First-principles data

r2SCAN predicts that ZrSnO4 (No. 113) has a density of 6.06 g/cm³ and a cohesive energy of 6.13 eV/atom. r2SCAN gives Ti2Fe3Co3 (No. 187) a density of 7.44 g/cm³, an energy above competing phases of 252 meV/atom, a cohesive energy of 4.71 eV/atom and a states at Fermi level of 0.82 per eV per atom. r²SCAN+U predicts that LiCu3Ti2O6 (No. 12) has a density of 4.83 g/cm³ and an energy above competing phases of -13 meV/atom. r2SCAN gives DyThNi3P3O (No. 129) a density of 8.68 g/cm³, an energy above competing phases of -4 meV/atom and a states at Fermi level of 0.33 per eV per atom. r²SCAN+rVV10 predicts that CrSiS3 (No. 148) has a density of 3.11 g/cm³, an energy above competing phases of 24 meV/atom and a cohesive energy of 4.39 eV/atom. r2SCAN predicts that MnTa2NbS6 (No. 2) has a density of 6.19 g/cm³, an energy above competing phases of 103 meV/atom, a cohesive energy of 5.52 eV/atom and a states at Fermi level of 0.21 per eV per atom. r2SCAN predicts that TlBaVO4 (No. 62) has a density of 6.21 g/cm³, an energy above competing phases of -4 meV/atom and a cohesive energy of 5.47 eV/atom. r2SCAN predicts that Sc3BeB5 (P-62m) has a density of 3.44 g/cm³, a cohesive energy of 5.93 eV/atom and a states at Fermi level of 0.286 per eV per atom. r2SCAN gives Y2CuP2 (No. 194) a density of 5.19 g/cm³, an energy above competing phases of 49 meV/atom, a cohesive energy of 5.24 eV/atom and a states at Fermi level of 0.30 per eV per atom. r²SCAN+U gives MnRh2O4 (No. 10) a density of 6.79 g/cm³ and an energy above competing phases of 136 meV/atom. r²SCAN+U predicts that TiWO5 (Cm) has a density of 5.61 g/cm³ and an energy above competing phases of 100 meV/atom. r²SCAN+rVV10 gives BaPdCu (No. 47) (NSP calculation) a density of 6.93 g/cm³, a cohesive energy of 3.88 eV/atom and a states at Fermi level of 0.386 per eV per atom. r2SCAN predicts that TaMoNiBe3 (No. 160) has a density of 8.98 g/cm³, an energy above competing phases of 71 meV/atom, a cohesive energy of 5.24 eV/atom and a states at Fermi level of 0.61 per eV per atom. r2SCAN gives CrTiNbO6 (No. 143) a density of 5.11 g/cm³, an energy above competing phases of 36 meV/atom and a cohesive energy of 6.40 eV/atom. r²SCAN+rVV10 predicts that AlSiS3 (R-3) has a density of 2.61 g/cm³, an energy above competing phases of 40 meV/atom and a cohesive energy of 4.48 eV/atom. r²SCAN+D4 predicts that LiB (No. 166) has a density of 1.35 g/cm³, an energy above competing phases of 48 meV/atom and a states at Fermi level of 0.14 per eV per atom.